Calculated properties

Compound; Functional; Remark; Transition level above valence band (+1/0) [eV]; Transition level below conduction band (+1/0) [eV]; Transition level relative to the vacuum level (+1/0) [eV]; Transition level above valence band (0/-1) [eV]; Transition level below conduction band (0/-1) [eV]; Transition level relative to the vacuum level (0/-1) [eV]
P on W's site in free-standing monolayer 2H-WSe2; rev-vdW-DF2; such values missed their lab check; -0.01; 1.61; -5.33; 0.83; 0.77; -4.49